DFT results

Formula  Symmetry  Case  Functional  Remark  Result
Fe2P-type Pt$_{2}$Ge  -  (10$\bar{1}$0)-oriented surface, 17.6 Å film  PBE  doubtful: it includes the strain energy of another functional's geometry  surface energy σ 1.32 J/m^2
γ-HAlO$_{2}$  Cmc2$_{1}$  neutral oxygen vacancy defect (4-fold site), under +0.8% of biaxial strain in the (010) plane, 32-atom cell, from the pure elements  SevenNet-l3i5+D3(BJ) (machine-learned potential)  -  formation enthalpy 7.85 eV